First-principles data

At the r2SCAN on HSE06 geometries level, Cr_Ga in GaN (gallium(III) nitride) (charge -1, spin 2, about C3v symmetry, nucleus: Cr with 4 N at 2.02 to 2.10 Å, part of the defect and with the most spin) (remark: not checked against measurements) shows a chromium-53 nuclear quadrupole coupling constant (NQCC) of -45.2 MHz.

At the r2SCAN + Kubo-Greenwood on PBEsol geometries level, Mo₄₅Si₃₀C₂₅ as a non-crystalline solid (melt-quenched, atoms at rest) (remark: this method missed its lab check on glasses; some light atoms bonded to each other; a learned potential made the glass) shows a residual electrical resistivity ρ_res of 219 uOhm cm.

At the LAK on r2SCAN geometries level, an O atom (bonded to 2 In and 2 Zn; 2.97 Å from the defect) at an O vacancy holding two H (charge +2; as one H on metal and a hydroxyl; the missing O was bonded to 4 Zn; nearest metals Zn at 1.7 Å, Zn at 2.0 Å, Zn at 2.2 Å, Zn at 2.6 Å and In at 3.1 Å) in amorphous oxide of In and Zn in the atomic ratio 1:5 (remark: such values missed their lab check; a learned potential made the glass; includes a lasting rearrangement of the glass) shows an electric quadrupole coupling constant C_Q of the O-17 nucleus of 2.25 MHz.

At the r2SCAN+rVV10//rev-vdW-DF2 level, Mo((CH₃)₃CN)2(N(CH₃)₂)2* → Mo(CH₃C(CH₂)(CH₃)N)((CH₃)₃CN)(N(CH₃)₂)2* + H* on Mo(321) with 5.4 CH₃/nm² preadsorbed (1.67 nm² cell) (remark: the same calculation in rev-vdW-DF2 missed its lab check on clean surfaces' barriers; the layer rearranges into a higher form than its reference, and a lower one may exist; the search may have missed a lower arrangement of the layer) shows an E_a,app (from the gas-phase reactant) of -1.74 eV and a coverage-induced shift of the transition-state energy from its clean-surface value, both relative to the gas phase of 2.99 eV.

At the r²SCAN level, an N vacancy near the interface of SiO₂ on the polar faces of Al₀.₂₅Ga₀.₇₅N (5.8 Å into the Al0.25Ga0.75N from interface 2, the N face, (000-1), of Al0.25Ga0.75N against SiO2, at a site bonded to 2 Al + 2 Ga) (remark: one site in one model; one charge is only metastable; includes a wider rearrangement of the stack; the same calculation in HSE06 missed its lab check) shows a 0/-1 CTL relative to the Al₀.₂₅Ga₀.₇₅N VBM of 2.96 eV.

According to LC-ωPBE-D3(BJ)/SMD//B3LYP-D4, the breaking of the Ge-O bond in a cluster model of SiGe, GeH(SiH₃)₂-OH, on reaction with HF₂⁻ in the aqueous phase (3 further explicit waters, etchant at 1 mol/L, associative path) (remark: this method missed its lab check) has a free energy of the pre-reaction complex with respect to the isolated reactants at 25 °C of 23.3 kJ/mol, a Gibbs energy change from the separated reactants to the first intermediate (adduct) at 25 °C of 36.8 kJ/mol, a Gibbs free energy change from the isolated reactants to the second transition state (involving 2 H transfers) at 25 °C of 45.2 kJ/mol, a free energy of intermediate 2 (an adduct) with respect to the isolated reactants at 25 °C of 24.8 kJ/mol and a relative free energy of the product complex (PC) at 25 °C, with the sum of the isolated reactants set to zero of 13.0 kJ/mol.

At the HISS + transition-state theory with a kT/h prefactor level, oxygen vacancy near the Si₄O₅N₂/Si(001) interface (1.9 Å into the amorphous Si4O5N2 from interface 1, total charge 0, reaction: Si-Si + HF → Si-F + H-Si) (remark: one path at one site in one model; not checked against measurements) shows a lg(k_f/s⁻¹), ZPE-corrected, at 125 °C of 4.1, a lg(k_f/s⁻¹), ZPE-corrected, at 400 °C of 7.9, a base-10 logarithm of the reverse rate constant (s⁻¹) including zero-point energy at 125 °C of -16.7 and a base-10 logarithm of the reverse rate constant (s⁻¹) including zero-point energy at 400 °C of -4.3.

According to HSE06, Ni on Ti's site in anatase TiO2 in I41/amd (charge +1, spin 1/2, about Cs symmetry, nucleus: O with 1 Ni at 1.88 Å and 2 Ti at 1.96 to 1.99 Å, 2.6 Å from the atom with the most spin, mean of 2 alike) (remark: a lower, rearranged state exists) has a smallest-magnitude principal value of the ¹⁷O hyperfine tensor of -1.77 MHz, a ¹⁷O principal hyperfine coupling constant (middle by magnitude) of -2.88 MHz, a largest-magnitude principal value of the ¹⁷O hyperfine tensor of -20.9 MHz and a core correction A_1c to the ¹⁷O Fermi-contact hyperfine coupling of 4.44 MHz.